First-principles data

Task: estimate the transition-state theory on ωB97M-V//r2SCAN+rVV10 result for dicarbonyl(methylcyclopentadienyl)(nitrosyl)molybdenum adsorbed on a full inhibitor layer of acetylacetone (enol) (bound by Hacac + NH2* → C5H7O2* + NH3; 3.4 per nm²), less one molecule per cell, on amorphous Si3N4 with 4.3 NH2 and 4.3 NH per nm² (1.16 nm² cell) (remark: not checked against measurements; one patch of a glass that a learned potential made; the slab has a lower form; with estimated vibrations).
Answer: k_B T² d ln k_des/dT for molecular desorption at 250 °C 0.82 eV, decadic logarithm of the molecular desorption rate constant in s⁻¹ at 150 °C 8.1, decadic logarithm of the molecular desorption rate constant in s⁻¹ at 250 °C 10.0 and decadic logarithm of the molecular desorption rate constant in s⁻¹ at 350 °C 11.2

Q: What does transition-state theory on ωB97M-V//r2SCAN+rVV10 give for dicarbonyl(methylcyclopentadienyl)(nitrosyl)molybdenum adsorbed on a full inhibitor layer of (dimethylamino)trimethylsilane (bound by SiMe3(NMe2) + H* → SiC3H9* + C2H7N; 2.7 per nm²) on amorphous Al2O3 with 7.2 OH per nm² (1.11 nm² cell) (remark: not checked against measurements; one patch of a glass that a learned potential made; the slab has a lower form; with estimated vibrations)?
A: The k_B T² d ln k_des/dT for molecular desorption at 250 °C is 0.74 eV, the decadic logarithm of the molecular desorption rate constant in s⁻¹ at 150 °C is 9.0, the decadic logarithm of the molecular desorption rate constant in s⁻¹ at 250 °C is 10.7 and the decadic logarithm of the molecular desorption rate constant in s⁻¹ at 350 °C is 11.9.